Formula; Space group; Case; Functional; Remark; Result
CuCa₂F₈ (100) surface; No. 12; 13.3-Å-thick slab; PBEsol+DMFT; -; "largest lasting moment of a d shell in the paramagnet 0.964 μB; largest instantaneous moment of a d shell 1.330 μB; mass enhancement of the quasiparticles 2.850"
RbSO₄F; No. 2; substitutional nitrogen on the oxygen site (site 4 of 4), 1 out of 16; r2SCAN+rVV10; doubtful: it includes the strain energy of another functional's geometry; substitution energy 2.00 eV
SnFe₂Sr₃O₉; No. 147; neutral strontium monovacancy (site 2 of 2), supercell size: 45 atoms, reference: pure elements; DFT (r2SCAN); -; defect formation energy 8.72 eV
Cd₃Mg₃Se₄Te₂; No. 156; substitutional bismuth on the tellurium site (next to 4 Cd), 1 out of 8; hybrid DFT (HSE06); doubtful; "net spin moment of the cell 0.000 μB; largest spin moment on one atom 0.000 μB"
WV3Se8; Cm; -; HSE06+D3(BJ); -; largest spin moment on one atom 1.398 μB
MnScLi₂S₄; No. 10; neutral sulfur monovacancy (next to 3 Li, 2 Mn and 1 Sc), supercell size: 32 atoms, reference: pure elements; DFT (r2SCAN); -; defect formation energy 1.17 eV
Zn₃CuPt (001) surface; No. 15; 4.3-Å-thick slab; DFT-PBEsol; -; work function 4.65 eV
SnNiIn; No. 216; neutral indium-on-nickel antisite defect, supercell size: 24 atoms, reference: pure elements; DFT-PBEsol; -; defect formation energy 1.93 eV
Sc4Co2Au; R-3m; (0001) surface, 7.1 Å film; DFT (r2SCAN); -; density of states within about 0.2 eV of the Fermi level 0.776 states/eV per atom
HfGe3O8; P2/m; neutral Li interstitial, 48-atom cell; hybrid DFT (HSE06); -; "theoretical widest gap near the Fermi level 3.422 eV; theoretical gap between filled and empty levels 0.000 eV"
CoTa₂; No. 140; substitutional lithium on the cobalt site, 1 out of 8; DFT (r2SCAN); -; substitution energy 2.42 eV
TaZrSe₂Te₂; No. 164; -; rVV10; -; energy of formation -0.78 eV per atom